Simulation summary

Q: What does harmonic transition-state theory on RPBE//rev-vdW-DF2 give for the reaction CH2NC(CH3)NC* + O* → CHNC(CH3)NC* + OH* on Ru(0001)?
A: The log10 of the forward rate constant in s⁻¹ (200 °C, per site at unit coverages) is 0.5, the log10 of the forward rate constant in s⁻¹ (300 °C, per site at unit coverages) is 2.7, the log10 of the forward rate constant in s⁻¹ (400 °C, per site at unit coverages) is 4.2 and the log10 of the backward rate constant in s⁻¹ (300 °C, per site at unit coverages) is 5.6.

Q: What does PBEsol on HSE06 geometries give for interstitial C in alpha-Al2O3 (space group R-3c) (charge +3, spin 1/2, about C1 symmetry, nucleus: C with 3 O at 1.36 to 1.38 Å and 1 Al at 2.24 Å, part of the defect and with the most spin) (remark: a lower, rearranged state exists)?
A: The isotropic ¹³C hyperfine coupling a is 543 MHz, the axial ¹³C hyperfine coupling b (A∥ = a + 2b) is 66.5 MHz and the net spin on the atom (in its Voronoi cell) is 0.602 electrons.

Task: estimate the harmonic transition-state theory on rev-vdW-DF2 result for *MoO₂Br → *MoOBr + *O over Mo(111) (remark: this method missed its lab check on barriers).
Answer: log10 of the forward rate constant in s⁻¹ (200 °C) 4.1, log10 of the forward rate constant in s⁻¹ (300 °C) 5.6, log10 of the forward rate constant in s⁻¹ (400 °C) 6.8 and log10 of the backward rate constant in s⁻¹ (300 °C, per site at unit coverages) 8.2

Q: What does r²SCAN+rVV10 give for a metal–ferroelectric–metal stack (P4mm BaTiO₃ (001) film, VN (001) electrodes, short-circuited) (17 cation planes thick, ending in BaO, rock-salt VN strained to fit the film, abrupt single-domain model) (remark: this method missed its lab check; carriers spilled into the film in r2SCAN+rVV10, so barriers and fields reflect a pinned band edge, not the interface; includes any change in the interface's bonding)?
A: The change in the electron barrier on polarization switching (pointing away from the electrode minus toward it) is -0.47 eV, the change in the electron barrier on polarization switching (pointing away from the electrode minus toward it, scaled to a thick film) is -0.41 eV and the effective screening length is -0.053 Å.

Task: estimate the scalar-relativistic r²SCAN result for an isolated neutral Al–Au atom pair (pair potential normalized to the Coulomb repulsion of the bare nuclei, lowest electronic state obtained) (remark: not checked against measurements).
Answer: screening function (1.2 Å apart) 0.00394, screening function (1.3 Å apart) 0.00264, screening function (1.4 Å apart) 0.00172, screening function (1.5 Å apart) 0.00105, screening function (1.6 Å apart) 0.000564 and screening function (1.8 Å apart) -4.94e-05

Q: What does transition-state theory on RPBE with r²SCAN+rVV10's prefactor give for an isolated Rh adatom on Ta(100) (remark: the same calculation in r2SCAN+rVV10 missed its lab check on barriers)?
A: The rate per path of hopping in the easiest direction (25 °C) is 1.4e-19 s⁻¹, the rate per path of hopping in the easiest direction (100 °C) is 2.8e-13 s⁻¹, the rate per path of hopping in the easiest direction (250 °C) is 4.1e-06 s⁻¹ and the rate per path of hopping in the easiest direction (400 °C) is 0.038 s⁻¹.

Q: What does r²SCAN on HSE06 geometries give for an oxygen self-interstitial complexed with an oxygen self-interstitial in monoclinic HfO₂ (space group P2₁/c) (charge +1, spin 1/2, about C1 symmetry, nucleus: O with 1 O at 1.46 Å and 3 Hf at 2.11 to 2.37 Å, part of the defect, 3.79 Å from the atom with the most spin) (remark: in a test radical the isotropic part was over 25% off the all-electron value)?
A: The isotropic ¹⁷O hyperfine coupling a is 0.69 MHz and the axial ¹⁷O hyperfine coupling b (A∥ = a + 2b) is -0.16 MHz.

Task: estimate the transition-state theory on PBE0-D3(BJ) result for the gas-phase reaction GaH2(NCO) → GaH + HNCO (remark: not checked against measurements).
Answer: log10 of the high-pressure rate constant in s⁻¹ (200 °C) -12.3, log10 of the high-pressure rate constant in s⁻¹ (300 °C) -7.8 and log10 of the high-pressure rate constant in s⁻¹ (400 °C) -4.5

Q: What does PBEsol give for 5-atom W nucleus on a substrate-free MoS₂ monolayer with one S vacancy for every 16 top S sites (most stable configuration found, no reaction with the surface) (remark: the same calculation in r2SCAN+rVV10 missed its lab check; each separated part has a vacancy of its own; rests on an intact structure that is metastable against reacting with the surface)?
A: The binding energy per atom against isolated adatoms (positive if bound) is 0.97 eV, the energy to detach one atom as an isolated adatom is 1.89 eV and the energy to split into adsorbed clusters of 3 and 2 atoms is 2.58 eV.

Task: estimate the ωB97M-V/SMD//B3LYP-D4 result for the aqueous oxidation of the Si-H bond of Si(OSiH3)(SiH3)(OH)-H (a cluster model of silicon with oxygen) by H2O2 (3 additional explicit water molecules, 1 M etchant, stepwise oxidation) (remark: this method missed its lab check).
Answer: gas-phase electronic part of the Gibbs energy barrier at 25 °C 4.7 kJ/mol, continuum solvation part of the Gibbs energy barrier at 25 °C 54.0 kJ/mol, zero-point part of the Gibbs energy barrier at 25 °C 1.2 kJ/mol, thermal enthalpy part of the Gibbs energy barrier at 25 °C -5.1 kJ/mol and entropic (-TΔS) part of the Gibbs energy barrier at 25 °C 64.1 kJ/mol

Task: estimate the ωB97X-D3(BJ) result for the gas-phase reaction MoO2Br2 + SiH(NH2)3 → MoH(O)2Br + SiBr(NH2)3 (second reactant: a molecular model of a hydride on nitride; surface modeled: silicon nitride).
Answer: Mo-H distance (new bond in the first product) 1.70 Å, Mo-H Mayer bond order (new bond in the first product) 0.93, Hirshfeld charge on the Mo in the first product 0.83 e, Si-Br distance (new bond in the second product) 2.24 Å, Si-Br Mayer bond order (new bond in the second product) 1.05 and Hirshfeld charge on the Si in the second product 0.43 e

Q: What does r²SCAN give for orthorhombic PPtSc (space group Pnma) (r2SCAN cell and atomic positions, with c > a > b) (remark: its Fermi surface is small, so slight doping could change this greatly)?
A: The ballistic conductance per area (across the (001) plane) is 0.0457 ×10¹⁵ S/m², the ballistic conductance per area (across the (100) plane) is 0.0440 ×10¹⁵ S/m², the ballistic conductance per area (across the (010) plane) is 0.0556 ×10¹⁵ S/m², the ballistic conductance per area (across the (110) plane) is 0.0534 ×10¹⁵ S/m², the ballistic conductance per area (across the (101) plane) is 0.0426 ×10¹⁵ S/m² and the ballistic conductance per area (across the (011) plane) is 0.0538 ×10¹⁵ S/m².

Q: What does rev-vdW-DF2 give for the reaction RuHCl(CO)3* → RuCl(CO)3* + H* on Al-terminated RuAl(100) (remark: this method missed its lab check; the barrier may be too low, as DFT didn't follow the whole path)?
A: The activation barrier from the adsorbed reactant is 0.64 eV.

Q: What does PBEsol on HSE06 geometries give for a carbon-for-silicon substitution complexed with a nitrogen-for-oxygen substitution in alpha-quartz O₂Si (space group P3₂21) (charge 0, spin 1/2, about C1 symmetry, nucleus: O with 1 C at 1.39 Å and 1 Si at 1.64 Å, 2.29 Å from the atom with the most spin)?
A: The isotropic ¹⁷O hyperfine coupling a is -0.16 MHz, the axial ¹⁷O hyperfine coupling b (A∥ = a + 2b) is -8.53 MHz, the quadrupole coupling eQVzz/h of ¹⁷O is -9.70 MHz and the net spin on the atom (in its Voronoi cell) is 0.046 electrons.

Task: estimate the r²SCAN result for an H at an O vacancy site in amorphous In Zn oxide with In and Zn in the atomic ratio 1:2 (charge: +1, H–Zn bonds: 1.61 Å and 1.76 Å, nearest O to H: 2.76 Å) (remark: a learned potential made the glass; this method's wavenumbers just missed their lab check).
Answer: highest harmonic wavenumber of H 1587 cm-1 and Bader charge of H -0.42 e

Task: estimate the r²SCAN+rVV10 result for the reaction B-O + HF → B-F + H-O of one molecule with one B-O bond in amorphous Si₃₀B₈O₇₂ (borosilicate glass, 4 B : 15 Si) (at one 1.37 Å bond of the attacked BO3 unit, selected for low transition-state energy, the leaving O bridging 1 B and 1 Si at an angle of 124°) (remark: the glass is a bond-switching model).
Answer: zero-point correction to the energy of the molecule beside the bond before it reacts (relative to the free gas and the empty glass) 0.07 eV, zero-point correction to the transition-state energy (relative to the free gas and the empty glass) -0.02 eV and zero-point correction to the reaction energy (from the free gas and the empty glass) 0.09 eV

Task: estimate the transition-state theory on r²SCAN+rVV10 result for the reaction MoCl5 → MoCl4* + Cl* at a full inhibitor layer of acetylacetone (enol) (bound by Hacac → C5H7O2* + ½ H2; 3.4 per nm²) on clean TiN(100) (1.78 nm² surface unit cell, gas-phase pressure of 10 Pa) (remark: not checked against measurements; a product has no bond to the surface, and might desorb; each molecule is taken to wait as the bound ion; the adsorbed precursor is ionized, so this holds only at about one per cell; the product can fall back, so it assumes a further step that takes 1 s; with estimated vibrations).
Answer: log10 of the net rate per site in s⁻¹, ignoring competing reactions (250 °C) -4.5, log10 of the net rate per site in s⁻¹, ignoring competing reactions (400 °C) -3.9 and log10 of the net rate per site in s⁻¹, ignoring competing reactions (550 °C) -3.6

Task: estimate the rev-vdW-DF2 result for SiBrI₃ adsorbed on C54-TiSi₂(111) with Si termination.
Answer: shortest bond from adsorbate I to surface Ti 3.06 Å, Br-Si bond length within the adsorbate 2.23 Å and longest Si-I bond length within the adsorbate 2.56 Å

Task: estimate the HSE06 result for N_O in amorphous In-Ga-Zn-O (In:Ga:Zn = 1:1:2) (O site, original bond lengths Ga–O 1.92 Å, Zn–O 1.94 and 2.03 Å, In–O 2.20 Å) (remark: a learned potential made the glass; not checked against measurements, and a related check on crystals missed; one site in one model).
Answer: transition level above valence band (+1/-1) 1.46 eV

Q: What does transition-state theory on r²SCAN+rVV10 give for the reaction N-H* + SiMe3(NMe2) → N-SiMe3* + HNMe2 (SiMe3(NMe2) = (dimethylamino)trimethylsilane) on AlN(0001) with θ(NH₂) = 0.75 and θ(NH₃) = 0.25 per top-layer Al atom (1.00 nm² surface unit cell, gas-phase pressure of 10 Pa) (remark: this method missed its lab check on sticking probabilities; a lower path may exist; the polar slab has an unscreened field)?
A: The Arrhenius activation energy of the reaction from the adsorbed state (250 °C) is 2.72 eV, the log10 of the prefactor of the reaction from the adsorbed state in s⁻¹ (250 °C) is 10.0, the log10 of the rate constant of the reaction from the adsorbed state in s⁻¹ (250 °C) is -16.2, the log10 of the reverse rate constant in s⁻¹ (250 °C) is -8.2 and the log10 of the reaction probability per collision (250 °C) is -28.6.

Q: What does rev-vdW-DF2 give for N₂/CoSi(100) with mixed Co/Si termination?
A: The shortest bond from adsorbate N to surface Co is 1.81 Å and the N-N bond length within the adsorbate is 1.12 Å.

Task: estimate the HISS result for O vacancy in the vicinity of the a-InGa₃Zn₂O₈/a-HfO₂ interface (within non-crystalline HfO₂, 0.1 Å from interface no. 2) (remark: one site in one model; shallow levels aren't counted; the defect moves or rebonds away from this site; a lower structure may be missing).
Answer: stable charge across the gap of amorphous InGa3Zn2O8 2 e

Q: What does RPBE//r²SCAN+rVV10 give for the reaction HBr(g) → HBr(surface, split or whole) on clean p(2×2)-reconstructed Si(100) surface with asymmetric (buckled) dimers after uptake of 3.4 HBr/nm² (cell area 1.18 nm²) (remark: r2SCAN+rVV10 missed its lab check on metals)?
A: The mean reaction energy (from zero up to this coverage) is -2.44 eV and the mean reaction energy (from 1.7 per nm² up to this coverage) is -2.48 eV.

Q: What does r²SCAN+rVV10 give for adsorbed HCl on a bare β-Si₃N₄ (10-10) surface (molecular adsorption, coverage 0.76 nm⁻²) (remark: at best metastable, as a reacted form is lower in r2SCAN+rVV10)?
A: The shortest bond from adsorbate Cl to surface Si is 2.48 Å and the largest change in Cl-H bond length on adsorption is 0.022 Å.

Task: estimate the HSE06 on r²SCAN geometries result for an additional aluminum atom in the amorphous CaMgSi₂O₆ matrix (mean of per-cell minimum-energy sites) (remark: not checked against measurements; a learned potential made the glass; charge or spin leaves the guest in some cells).
Answer: transition level above valence band (+1/0) 5.01 eV

Task: estimate the B2GP-PLYP-D3(BJ)//ωB97X-D3(BJ) result for the gas-phase dissociation Mo(NtBu)H2 → Mo(NtBu)H + H (remark: not checked against measurements).
Answer: bond dissociation energy at 0 K 2.82 eV

Task: estimate the r²SCAN-D4//ωB97X-D3(BJ) result for gaseous MoCl4(OH)⁻ (triplet, anion of: tetrachloro(hydroxo)molybdenum) (remark: the singlet is spin-contaminated, so the true gap is probably about twice this).
Answer: electronic energy of the singlet relative to the triplet 0.40 eV

Task: estimate the r²SCAN+SOC result for tetragonal BMo (space group I4₁/amd) (r2SCAN-optimized geometry).
Answer: product ρλ of resistivity and mean free path (constant mean free path, along a) 9.29 ×10⁻¹⁶ Ω m², product ρλ of resistivity and mean free path (constant mean free path, along c) 14.1 ×10⁻¹⁶ Ω m² and product ρλ of resistivity and mean free path (constant mean free path, from the conductivity's mean over directions) 10.5 ×10⁻¹⁶ Ω m²

Task: estimate the DD-RSH-CAM result for a copper-for-aluminum substitution in α-AlF₃ (space group R-3c) (remark: less sure for a partly filled d or f shell; the host's gap may be too wide; this method missed its lab check).
Answer: transition level above valence band (0/-1) 7.21 eV, transition level below conduction band (0/-1) 8.31 eV, transition level above valence band (-1/-2) 14.15 eV and transition level below conduction band (-1/-2) 1.36 eV

Task: estimate the rev-vdW-DF2 result for the reaction CH3OH* → CH3* + OH* on Si-terminated tetragonal MoSi2(112) (remark: not checked against measurements).
Answer: reaction energy (each species adsorbed separately) -2.19 eV

Task: estimate the r²SCAN on HSE06 geometries result for a tin-for-zinc substitution complexed with a zinc vacancy in wurtzite OZn (charge +2, spin 1, about Cs symmetry, nucleus: Zn with 4 O at 1.94 to 2.00 Å, 2.0 Å from the atom with the most spin, mean of 2 alike).
Answer: quadrupole coupling eQVzz/h of ⁶⁷Zn 13.2 MHz and net spin on the atom (in its Voronoi cell) 0.013 electrons

Task: estimate the HSE06 on r²SCAN geometries result for an O atom (bonded to 3 Ga; 2.60 Å from the defect) at interstitial H (charge -1; as a hydroxyl; nearest metals Zn at 2.5 Å, Ga at 2.6 Å, In at 2.7 Å, Zn at 2.8 Å and Ga at 3.0 Å) in a-InGaZnO₄ at a low density of 5.53 g/cm³ (remark: such values missed their lab check; a learned potential made the glass; the structure isn't a minimum in HSE06; metals trap two of the electrons, and in HSE06 such forms are almost never as stable as charge +1; includes a lasting rearrangement of the glass).
Answer: quadrupole coupling C_Q of ¹⁷O 4.73 MHz